DFT results

cesium yttrium cadmium selenide CsYCdSe3 (space group Cmcm, #63) / r2SCAN+rVV10 / r2SCAN-BTE κ_l ∥ a at 300 K 2.10 W m-1 K-1 / lattice thermal conductivity along the b axis at 300 K (BTE, r2SCAN) 0.69 W m-1 K-1 / lattice contribution to the c-axis thermal conductivity at 300 K from Boltzmann transport theory at the r2SCAN level 1.45 W m-1 K-1 / thermal-conductivity-weighted median phonon mean free path at 300 K from r2SCAN BTE calculations 10.9 nm / average lattice thermal conductivity κ_L at 300 K without isotope scattering (Boltzmann transport equation, r2SCAN) 1.43 W m-1 K-1 / relative weight of four-phonon processes in the scattering of heat-conducting phonons at 300 K (r2SCAN Boltzmann transport) 14.5 %
olivine-type Ca2GeO4 / r²SCAN / r2SCAN-BTE κ_l ∥ a at 300 K 5.14 W m-1 K-1 / lattice thermal conductivity along the b axis at 300 K (BTE, r2SCAN) 7.97 W m-1 K-1 / lattice contribution to the c-axis thermal conductivity at 300 K from Boltzmann transport theory at the r2SCAN level 8.07 W m-1 K-1 / thermal-conductivity-weighted median phonon mean free path at 300 K from r2SCAN BTE calculations 48.4 nm / average lattice thermal conductivity κ_L at 300 K without isotope scattering (Boltzmann transport equation, r2SCAN) 7.18 W m-1 K-1 / relative weight of four-phonon processes in the scattering of heat-conducting phonons at 300 K (r2SCAN Boltzmann transport) 3.2 % [experimental value: Ca2GeO4 (cunyite, Pnma): thermal conductivity = 0.03 W/(cm K) (298 K, Cr4+-doped laser crystal)]
La2SeS2 (space group P-3m1, #164) / r²SCAN / r2SCAN-BTE κ_l ∥ a at 300 K 2.63 W m-1 K-1 / lattice thermal conductivity along the b axis at 300 K (BTE, r2SCAN) 2.63 W m-1 K-1 / lattice contribution to the c-axis thermal conductivity at 300 K from Boltzmann transport theory at the r2SCAN level 2.86 W m-1 K-1 / thermal-conductivity-weighted median phonon mean free path at 300 K from r2SCAN BTE calculations 19.0 nm / average lattice thermal conductivity κ_L at 300 K without isotope scattering (Boltzmann transport equation, r2SCAN) 2.72 W m-1 K-1 / relative weight of four-phonon processes in the scattering of heat-conducting phonons at 300 K (r2SCAN Boltzmann transport) 9.7 %
calcium zinc nitride CaZn2N2 (space group P-3m1, #164) / r²SCAN / r2SCAN-BTE κ_l ∥ a at 300 K 10.35 W m-1 K-1 / lattice thermal conductivity along the b axis at 300 K (BTE, r2SCAN) 10.35 W m-1 K-1 / lattice contribution to the c-axis thermal conductivity at 300 K from Boltzmann transport theory at the r2SCAN level 8.15 W m-1 K-1 / thermal-conductivity-weighted median phonon mean free path at 300 K from r2SCAN BTE calculations 45.7 nm / average lattice thermal conductivity κ_L at 300 K without isotope scattering (Boltzmann transport equation, r2SCAN) 9.90 W m-1 K-1 / relative weight of four-phonon processes in the scattering of heat-conducting phonons at 300 K (r2SCAN Boltzmann transport) 7.0 %